DFT results

HSE06 on r2SCAN geometries gives an In atom (bonded to 5 O; 3.93 Å from the defect) at an O vacancy holding one H (charge -1; as H on metal; the missing O was bonded to 3 In and 1 Ga; nearest metals Zn at 1.4 Å, In at 1.8 Å, In at 2.3 Å, Ga at 3.0 Å and Ga at 3.5 Å) in low-density a-InGaZnO4 (ρ = 5.53 g/cm³) (remark: such values missed their lab check, which had only other elements; a learned potential made the glass; metals trap two of the electrons, and in HSE06 such forms are almost never as stable as charge +1; includes a lasting rearrangement of the glass) a quadrupole coupling C_Q of ¹¹⁵In of 148 MHz. HISS predicts that interstitial H near the interface of SiO2 on Si0.75Ge0.25(110) strained to Si (0.1 Å into the Si0.75Ge0.25 from interface 2, bonded to 1 O at charge +1, bonded to 1 Si at charge -1) (remark: one site in one model; a metastable level in HSE06; its depth differs with its charge; the same calculation in HSE06 missed its lab check) has a transition level above valence band of Si0.75Ge0.25 (+1/0) of 1.10 eV. B2GP-PLYP-D3(BJ)//ωB97X-D3(BJ) gives e + WO2I → I + WO2+ + 2e (dissociative ionization, gas phase) (remark: not checked against measurements) a thermochemical threshold energy at 0 K of 12.21 eV. binary-encounter-Bethe (BEB) theory on Hartree-Fock orbitals with an ωB97M-V threshold predicts that gaseous [CuCl]2 (name: copper monochloride dimer) (remark: not checked against measurements; Hartree-Fock's electronic state may differ from DFT's) has an electron-impact ionization rate coefficient (Maxwellian electrons, kT = 2 eV) of 2.1e-16 m³/s, an electron-impact ionization rate coefficient (Maxwellian electrons, kT = 3 eV) of 1.8e-15 m³/s, an electron-impact ionization rate coefficient (Maxwellian electrons, kT = 5 eV) of 1.2e-14 m³/s and an electron-impact ionization rate coefficient (Maxwellian electrons, kT = 10 eV) of 6.8e-14 m³/s. r²SCAN predicts that Co at the [1-100](11-23) STGB in hcp Ru (tilt axis [1-100], boundary plane (11-23)) (solute coverage of one atom per 0.83 nm²) (remark: not checked against measurements; the host has moments that may be an artifact) has a free-surface segregation energy from a substitutional site in bulk Ru (negative if bound) (solute left where the cleavage finds it) of -0.78 eV. r²SCAN gives slip by 1/3[-12-10] on (10-10) in CdS [P63mc] (between atomic planes 2.32 Å apart, under 3% compressive strain along the plane's normal, counting the work against that constant stress) a slip vector length of 4.164 Å. optB88-vdW//r2SCAN+rVV10 gives the reaction SiCl4 → SiCl3* + Cl* on amorphous Al2O3 with 7.2×10¹⁴ OH/cm² (1.11 nm² surface unit cell) (remark: r2SCAN+rVV10 missed its lab check on barriers; a higher saddle may lie on the way; one patch of a glass that a learned potential made; other bonds change too; the slab has a lower form) a transition-state energy (relative to the separated reactants) of -0.64 eV. detailed balance with unit sticking on rev-vdW-DF2 predicts that SiH2I2 on the mixed cobalt/silicon-terminated CoSi2 (110) surface (remark: this method missed its lab check on binding energies) has a log10 of the desorption rate constant in s⁻¹ (200 °C) of 7.3, a log10 of the desorption rate constant in s⁻¹ (300 °C) of 8.9 and a log10 of the desorption rate constant in s⁻¹ (400 °C) of 10.0.